formula; space group; case; method; calculated energy band gap [eV]; expt.
C7Br9N; Fdd2; -; M11; 8.6; -
Ga6P4SbAs; C222; keeping the In6P4SbAs lattice; B3LYP; 0.4; -
SrCaCr2O8; I-4m2; -; DFT (r2SCAN); 2.7; -
alpha-TiPt; -; +1.5% [010] uniaxial strain; DFT (r2SCAN); 0.0; -
In2S3; R-3c; [11-20], [1-100] shear strain component = +3.6%; hybrid DFT (HSE06); 1.5; unstrained In2S3 (β, I41/amd): band gap 2.1 eV (indirect)
La5Cd2Sn; I4/mcm; -3.6% biaxial strain in the (001) plane, other dimensions held; hybrid DFT (HSE06); 0.0; -
SnPtS4; C2/m; -; hybrid DFT (HSE06); 1.9; -
VCo5Al2; R-3m; -; PBEsol+DMFT; 0.0; -
NbMoSe4; Amm2; -; GAM; 0.0; -
Mo2Al3; I4/mmm; P = 1.5 GPa; hybrid DFT (HSE06); 0.0; -
FeSn2; Fddd; spins alternating (010) planes; OFR2; 0.0; -
Au3Sb2; Ibam; -; hybrid DFT (HSE06); 0.0; -